Computed values

GeZrO4 [Pc]
functional: DFT-PBEsol
softest optical mode frequency at q = 0 (negative if unstable): 107.7 cm-1
average high-frequency dielectric constant: 4.964
directionally averaged long-wavelength refractive index: 2.228

magnesium oxide [F-43m]
functional: HSE03
calculated E_g (direct): 4.956 eV
experimental value: MgO (rock salt, Fm-3m): band gap 7.7 eV